Ca4H5(NH)(NH2) (Pmc21) / r2SCAN meta-GGA / crystal density 1.89 g cm⁻³ / E_compound − E_competing phases 87 meV atom⁻¹ / atomization energy per atom 3.26 eV atom⁻¹
HfTaCuGe3Se (P4/nmm) / r2SCAN meta-GGA / crystal density 10.24 g cm⁻³ / E_compound − E_competing phases 19 meV atom⁻¹ / atomization energy per atom 5.16 eV atom⁻¹ / DOS at the Fermi level 0.12 per eV per atom
MgInGaF6 (Pnma) / r2SCAN meta-GGA / crystal density 3.99 g cm⁻³ / E_compound − E_competing phases 0 meV atom⁻¹ / atomization energy per atom 4.34 eV atom⁻¹
SnGe2F8 (P21/c) / r2SCAN+rVV10 / crystal density 4.54 g cm⁻³ / E_compound − E_competing phases 76 meV atom⁻¹ / atomization energy per atom 4.14 eV atom⁻¹